r2SCAN run on CrB-type NbB (space group Cmcm, No. 63), Pt on the Nb site, 1 in every 14 substituted finished: density of states within about 0.4 eV of the Fermi level = 0.297 states/eV per atom
r2SCAN run on Nb₂Zr₃Hf₃N₈ (space group C2/m, No. 12) finished: lattice constant a = 5.538 Å, lattice constant b = 3.197 Å, lattice constant c = 20.98 Å